GGA-PBEsol gives TaTi3CN3 (P3m1) (on the lattice of TaW3CN3) a net moment of 0.08 μB per atom.